When ZnSiN2 in P3m1 ([0001] axis strained by +2%, remaining dimensions unchanged) is calculated with DFT (PBE), the calculated direct band gap is 0.523 eV.

When Ge2SSe3 in C2 is calculated with GW (G₀W₀@PBE), the calculated direct band gap is 2.770 eV.

We ran mBJ+SOC on In2SbP in P-4m2 (remark: doubtful: the gap is so narrow that the bands may be crossed or inverted) and found that its calculated direct band gap is 0.130 eV.

We ran HSE06@PBE on Mo2SeTe3 in P-6m2 and found that its calculated direct band gap is 1.107 eV.

We ran HSEsol on ScGa3O6 in P-3m1 and found that its calculated direct band gap is 4.040 eV.

When InAl2As2P in P3m1 is calculated with HSE06+D3(BJ), the calculated direct band gap is 2.261 eV.

When W4Se7Te in Pm (biaxially strained by -1.6% in the (001) plane) is calculated with r²SCAN+D3(BJ), the calculated direct band gap is 1.195 eV.

We ran DFT (PBEsol) on Pb3HfTi2O9 in Cmmm (at 8 GPa) and found that its calculated direct band gap is 2.038 eV.

We ran HSE06@PBE on BeCd3S2Se2 in P3m1 (biaxially strained by -0.5% in the (11-20) plane) and found that its calculated direct band gap is 1.825 eV.

When B4N3P in P-6m2 is calculated with HSE06@PBE, the calculated direct band gap is 0.382 eV.

We ran GW (G₀W₀@PBE) on ScInN2 in P4/mmm and found that its calculated direct band gap is 1.490 eV.

We ran DFT-LDA on HfSnO4 in P21/c and found that its calculated direct band gap is 2.535 eV.